Ti$_2$InN MAX phase, platinum substituting for titanium, 1 of 16 replaced | LDA (remark: doubtful: it includes the strain energy of another functional's geometry) | substitution energy: 2.9 eV
CoRu3Ni4Si4 in Pm | MACE-MPA-0 (machine-learned potential) | volume: 12 Å³ per atom
Pd$_8$Cu$_3$ in #12, (100) surface plane, 8.3 Å thin film | HSE | work function: 4.9 eV
MgZr$_2$In in #123, gallium substituting for indium, 1 of 8 replaced | HSE | density of states within about 0.4 eV of the Fermi level: 0.663 states/eV per atom
α-cristobalite SiO2 in P41212, (101) surface, 4.1 Å film | r2SCAN+D4 | surface energy: 0.7 J/m²; vs observed: SiO2 (amorphous): mean surface energy 0.27 J/m² (surface enthalpy)
double perovskite Ba$_2$CdTeO$_6$ | GGA-PBEsol | volume: 14 Å³ per atom
CsMg4Bi3 in P4/mmm | r²SCAN | lattice constant a: 4.823 Å | lattice constant c: 11.68 Å
MoPd$_6$Zn in #123, neutral molybdenum vacancy defect, 32-atom host supercell | GAM | density of states within about 0.4 eV of the Fermi level: 0.799 states/eV per atom